Compound, Space group, Case, Functional, Remark, "Lowest principal value of the elastic dipole difference, saddle point minus orientation-averaged ground state (positive = expansive) [eV]", Intermediate principal value of the saddle-point elastic dipole tensor relative to the orientation-averaged ground state (positive = expansive) [eV], Largest eigenvalue of ΔPij = Pij(saddle) − ⟨Pij(ground state)⟩ averaged over orientations (positive for lattice expansion) [eV]
bixbyite Sc2O3, -, "vacancy-assisted diffusion of substitutional indium on scandium sites, path: the lowest for long-range travel, charge -3", DFT (PBEsol), a rival form or path lies close; not checked against measurements, -7.8, 1.8, 5.4
theta-Al2O3, -, "interstitial potassium (K_i) diffusion, path: the lowest for long-range travel along one line, charge +1", DFT (PBEsol), not checked against measurements, -22.1, 8.5, 16.7
sphalerite (ZnS), -, "interstitial lithium (Li_i) diffusion, path: the lowest for long-range travel, charge +1", hybrid DFT (HSE06), not checked against measurements, -1.0, 1.4, 1.4
zinc-blende BAs, -, "interstitial bromine (Br_i) diffusion, path: the lowest for long-range travel, charge -1", DFT (PBEsol), a rival form or path lies close; not checked against measurements, -13.4, 6.2, 7.1
α-CaF2, -, "interstitial titanium (Ti_i) diffusion, path: the lowest for long-range travel, charge +2", DFT (r2SCAN), the supercell may bias an open shell's anisotropy; not checked against measurements, -0.2, 6.3, 13.2
rutile SnO2, P42/mnm, "N migration by the interstitial mechanism, path: the lowest for long-range travel along one line, charge +1", DFT (r2SCAN), a change of spin could lower the barrier; a rival form or path lies close; the supercell may bias an open shell's anisotropy; not checked against measurements, -8.2, -7.1, 1.1
magnesium oxide MgO, -, "interstitial chromium (Cr_i) diffusion, path: the lowest for long-range travel, charge +1", DFT (PBEsol), the supercell may bias an open shell's anisotropy; not checked against measurements, -15.9, 5.5, 12.3
rutile GeO2, -, "interstitial potassium (K_i) diffusion, path: the lowest for long-range travel along one line, charge +1", hybrid DFT (HSE06), not checked against measurements, -0.2, 1.9, 3.6